Calculated properties

We ran SevenNet-l3i5 (machine-learned potential) on Sc5Al3N8 (Pmmm) and found that its enthalpy of formation is -1.61 eV atom⁻¹.
When tetragonal Ta$_{2}$NbGe$_{2}$ (P4/mbm) is calculated with DFT (LDA) (remark: doubtful: it includes the strain energy of another functional's geometry), the enthalpy of formation is -0.37 eV atom⁻¹.
We ran DFT (LDA) on tetragonal Ta$_{4}$Ir$_{5}$ (I4/mmm) (remark: doubtful: it includes the strain energy of another functional's geometry) and found that its enthalpy of formation is -0.58 eV atom⁻¹.
We ran DFT-r2SCAN on hexagonal Sc$_{6}$RuGa$_{2}$ (P$\bar{6}$2m) and found that its enthalpy of formation is -0.52 eV atom⁻¹.